Calculated properties

alpha-MnMoO₄ (space group C2/m) by r2SCANh => largest atomic moment 4.15 μB, magnetisation 0.00 T, lead of parallel spins over the best other order -8 meV per magnetic atom
Cr-Au compound Cr₃Au₅ (space group Cmmm) by r2SCAN+rVV10 => largest atomic moment 3.74 μB, magnetisation 0.42 T, size of the spin polarisation at Fermi level 18 %, lead of parallel spins over the best other order -305 meV per magnetic atom
LiCu3W4O16 (space group P1) by r²SCAN => largest atomic moment 0.68 μB, magnetisation 0.00 T, lead of parallel spins over the best other order -12 meV per magnetic atom
Tb₆C₃Se₂ (space group C2/m) by r²SCAN (remark: 4f moments left out; the magnetic order is undecided) => largest atomic moment 0.03 μB, magnetisation 0.05 T, size of the spin polarisation at Fermi level 16 %
Co8O2(TeO6)(AsO4)2 (space group Cmce) by r2SCAN+U => largest atomic moment 2.60 μB, magnetisation 0.00 T, lead of parallel spins over the best other order -20 meV per magnetic atom
Ti-Mo-Co compound Ti₄MoCo₃ (space group P4/mmm) by r²SCAN (remark: the magnetic order is undecided) => largest atomic moment 1.46 μB, magnetisation 0.22 T, size of the spin polarisation at Fermi level 28 %, lead of parallel spins over the best other order 3 meV per magnetic atom
Tm-In compound Tm₁₃In₂ (space group C2/m) by r²SCAN (remark: 4f moments left out; the magnetic order is undecided) => largest atomic moment 0.21 μB, magnetisation 0.00 T, size of the spin polarisation at Fermi level 0.00 %, lead of parallel spins over the best other order -4 meV per magnetic atom
AgCr₅S₈ (silver chromium sulfide) (space group P2₁/m) by r²SCAN (remark: the magnetic order is undecided) => largest atomic moment 2.68 μB, magnetisation 0.00 T, lead of parallel spins over the best other order -19 meV per magnetic atom
BaGdCuSe₃ (barium gadolinium copper selenide) (space group Cmcm) by r2SCAN+rVV10 => largest atomic moment 6.97 μB, magnetisation 0.00 T, lead of parallel spins over the best other order -1 meV per magnetic atom
Mn-Ga-Al compound MnGaAl (space group P4/nmm) by r²SCAN => largest atomic moment 2.58 μB, magnetisation 0.00 T, size of the spin polarisation at Fermi level 0.00 %, lead of parallel spins over the best other order -25 meV per magnetic atom
Ba₂Ti₁₃O₂₂ (barium titanium oxide) (space group Cc) by r2SCAN+U => largest atomic moment 0.66 μB, magnetisation 0.00 T
Co-Ir compound Co₇Ir₃ (space group Amm2) by r²SCAN => largest atomic moment 2.09 μB, magnetisation 1.45 T, size of the spin polarisation at Fermi level 50 %, lead of parallel spins over the best other order 12 meV per magnetic atom
Ga₇Ti₈AsF₄₈ (space group P1̄) by r2SCAN+U (remark: the magnetic order is undecided) => largest atomic moment 0.72 μB, magnetisation 0.11 T, lead of parallel spins over the best other order 0.0 meV per magnetic atom
Hg₂NpO₄ (mercury neptunium oxide) (space group C2/c) by r2SCAN+rVV10 => largest atomic moment 0.96 μB, magnetisation 0.00 T, lead of parallel spins over the best other order -7 meV per magnetic atom
Co₂O(PO₄) (space group I4₁/amd) by r²SCAN => largest atomic moment 2.68 μB, magnetisation 0.00 T, size of the spin polarisation at Fermi level 0.00 %, lead of parallel spins over the best other order -122 meV per magnetic atom
VRu₁₅B₂₄ (vanadium ruthenium boride) (space group P3m1) by r²SCAN (remark: the magnetic order is undecided) => largest atomic moment 0.19 μB, magnetisation 0.01 T, size of the spin polarisation at Fermi level 2 %, lead of parallel spins over the best other order 0.0 meV per magnetic atom
CuAl2-type FeGe₂ by GGA-PBEsol => largest atomic moment 1.28 μB, magnetisation 0.00 T, size of the spin polarisation at Fermi level 0.00 %, lead of parallel spins over the best other order -23 meV per magnetic atom [measured: ordered moment = 1 μB (for Fe, 4.2 K, approximate)]
MnTa2O6 (space group P42/mnm) by r²SCAN => largest atomic moment 4.13 μB, magnetisation 0.00 T, lead of parallel spins over the best other order -9 meV per magnetic atom
MnIr5 (space group Cmmm) by r²SCAN => largest atomic moment 3.40 μB, magnetisation 0.29 T, size of the spin polarisation at Fermi level 20 %, lead of parallel spins over the best other order 76 meV per magnetic atom
BaPaO3 (space group Pm-3m) by r2SCAN+rVV10 => largest atomic moment 0.72 μB, magnetisation 0.00 T, lead of parallel spins over the best other order -4 meV per magnetic atom
Mn-Fe-Al compound Mn₂FeAl₃ (space group C2/m) by r²SCAN => largest atomic moment 3.19 μB, magnetisation 0.00 T, size of the spin polarisation at Fermi level 0.00 %, lead of parallel spins over the best other order -32 meV per magnetic atom
BiCo₈O₄(PO₄)₃F₄ (space group P1) by r2SCAN+U => largest atomic moment 2.62 μB, magnetisation 0.00 T, lead of parallel spins over the best other order -11 meV per magnetic atom
Ti₃Cr₂Ge₃ (titanium chromium germanide) (space group P6₃/mcm) by r2SCAN+rVV10 => largest atomic moment 2.50 μB, magnetisation 0.00 T, size of the spin polarisation at Fermi level 0.00 %, lead of parallel spins over the best other order -212 meV per magnetic atom
Tc-Pd compound TcPd₂ (space group Immm) by r²SCAN => largest atomic moment 1.15 μB, magnetisation 0.00 T, size of the spin polarisation at Fermi level 0.00 %, lead of parallel spins over the best other order -17 meV per magnetic atom
Hg8Zn3RhSe12 (space group P1) by r2SCAN+rVV10 => largest atomic moment 1.44 μB, magnetisation 0.00 T, lead of parallel spins over the best other order -53 meV per magnetic atom
Ca6MoO8 (space group Fm-3m) by r2SCAN+U+rVV10 => largest atomic moment 1.11 μB, magnetisation 0.00 T, lead of parallel spins over the best other order -3 meV per magnetic atom
Fe3CoAl4 (space group P4/mmm) by GGA-PBEsol (remark: the magnetic order is undecided) => largest atomic moment 0.74 μB, magnetisation 0.24 T, size of the spin polarisation at Fermi level 70 %, lead of parallel spins over the best other order 2 meV per magnetic atom
Hg7Cd4PdTe8S4 (space group P1) by r2SCAN+rVV10 => largest atomic moment 0.60 μB, magnetisation 0.00 T, lead of parallel spins over the best other order -22 meV per magnetic atom
Sc-Fe-Ga compound Sc₂FeGa₈ (space group P4/mmm) by r²SCAN => largest atomic moment 1.87 μB, magnetisation 0.00 T, size of the spin polarisation at Fermi level 0.00 %, lead of parallel spins over the best other order -142 meV per magnetic atom
LaMnN₂ (lanthanum manganese nitride) (space group I4̄2d) by r²SCAN => largest atomic moment 2.85 μB, magnetisation 0.00 T, size of the spin polarisation at Fermi level 0.00 %, lead of parallel spins over the best other order -141 meV per magnetic atom
Gd-Ag-Al compound Gd₂AgAl₃ (space group Pmm2) by r²SCAN (remark: the magnetic order is undecided) => largest atomic moment 7.25 μB, magnetisation 1.34 T, size of the spin polarisation at Fermi level 6 %, lead of parallel spins over the best other order 9 meV per magnetic atom
Ca7PdSn16O32 (space group Cm) by r²SCAN (remark: the magnetic order is undecided) => largest atomic moment 1.20 μB, magnetisation 0.03 T, lead of parallel spins over the best other order 0.0 meV per magnetic atom